| formula | space group | case | theory | remark | result |
|---|---|---|---|---|---|
| Hf₅MnRh₄ | P4/mmm, No. 123 | - | GGA-PBEsol | doubtful | density of states N(E) averaged over approximately E_F ± 0.2 eV 0.744 states/eV per atom |
| Ag2Li2MoO4 | C2/m | on the lattice of Na2Li2MoO4 | r²SCAN | - | density of states N(E) averaged over approximately E_F ± 0.2 eV 0.173 states/eV per atom; near-E_F spin polarization 49.14 %; highest spin magnetic moment among all atomic sites 0.564 μB |
| TaMoRh₈ | Cmmm, No. 65 | - | LDA | - | density of states N(E) averaged over approximately E_F ± 0.2 eV 1.130 states/eV per atom |
| Ta₂Ir₅Co | Amm2, No. 38 | (001) plane strained biaxially by +1%, remaining dimensions unchanged | LDA | - | density of states N(E) averaged over approximately E_F ± 0.2 eV 0.502 states/eV per atom |
| Mn2HgC | R-3m | - | LDA | - | density of states N(E) averaged over approximately E_F ± 0.2 eV 0.591 states/eV per atom; mean magnitude of the group velocity on the Fermi surface 2.559 10⁵ m/s; near-E_F spin polarization -40.46 %; highest spin magnetic moment among all atomic sites 2.147 μB |
| KRuO3 | Pm-3m | - | r²SCAN | - | density of states N(E) averaged over approximately E_F ± 0.2 eV 0.735 states/eV per atom; Hill-averaged shear modulus G_H 107.8 GPa; VRH Young's modulus 272.6 GPa; C11 343.6 GPa; C12 117.5 GPa; C44 104.5 GPa |
| LiRuSe₃ | R-3, No. 148 | - | r²SCAN+rVV10 | - | density of states N(E) averaged over approximately E_F ± 0.2 eV 0.756 states/eV per atom |
| TaHf₂C₂ | R-3m, No. 166 | - | GGA-PBEsol | - | density of states N(E) averaged over approximately E_F ± 0.2 eV 0.676 states/eV per atom |